Computed values

crystal	space group	system	functional	remark	result	lab value
Pb4HgS5	I-4m2	-	LDA	without LO-TO splitting	highest Γ-point phonon frequency 260 1/cm	-
Mn2SSe	C222	+1.12% shear strain between [001] and [100]	GGA-PBE	-	E(ε) − E(0) 0.160 meV per atom; shear stress τ 0.217 GPa	-
MoRu3	Pm-3m	-	MACE-MPA-0 (machine-learned potential)	-	bulk modulus B 291 GPa	-
KVAs	P4/nmm	-	r²SCAN	-	mean density of states in a window of roughly ±0.2 eV centred on EF 0.876 states/eV per atom	-
Ge3Si3N8	C2	-	GGA-PBE	-	theoretical smallest valence-to-conduction band gap at the same k-point 3.107 eV	-
Na2F3	R-3c	-	PET-MAD-S 1.6 (machine-learned potential)	-	heat of formation -2.2 eV atom⁻¹	-
Cr6RuIrN2	P4/mmm	+3% biaxial strain parallel to (001)	LDA	-	mean density of states in a window of roughly ±0.2 eV centred on EF 1.345 states/eV per atom	-
ice VIII (H2O)	I41/amd	-0.5% biaxial strain in the (001) plane	LDA	-	theoretical smallest valence-to-conduction band gap at the same k-point 5.424 eV	unstrained H2O (ice, P63/mmc): optical gap = 7.4 eV (ultraviolet absorption edge)
AgAl	Pmmn	-1.2% biaxial strain parallel to (010)	r²SCAN	doubtful: it includes the strain energy of another functional's geometry	E(ε) − E(0) -1.450 meV per atom	-
B2 CdAg	-	fixed MgAg cell	PET-MAD-S 1.6 (machine-learned potential)	-	bulk modulus B 94 GPa	-
Pb3SnTi2O9	Cmmm	-	SevenNet-l3i5+D3(BJ) (machine-learned potential)	-	cell volume per atom 13 Å³/atom	-
PdCoSi4	R-3m	at 1.5 GPa	PET-OMat-S (machine-learned potential)	-	cell volume per atom 14 Å³/atom	-
PbGeBr6	P312	-	r2SCAN+D3(BJ)	-	D_calc 4.527 g cm⁻³; mean nearest-neighbour (NN) spacing 2.565 angstrom; lattice parameter along the a axis 7.088 angstrom; c 6.400 angstrom; mean Ge-site bond distance (CN = 6) 2.502 angstrom	-
K2TaNbO6	P4/mmm	+2.4% shear strain between [100] and [001]	PET-OMat-S (machine-learned potential)	-	E(ε) − E(0) 2.190 meV per atom; shear stress τ 2.212 GPa	-
Sc2In2AlN5	R3m	+1.2% biaxial strain parallel to (0001)	GGA-PBE	-	cell volume per atom 12 Å³/atom	-
HfZrO4	P-4m2	+1.6% biaxial strain parallel to (110)	GGA-PBEsol	-	theoretical smallest valence-to-conduction band gap at the same k-point 4.206 eV	-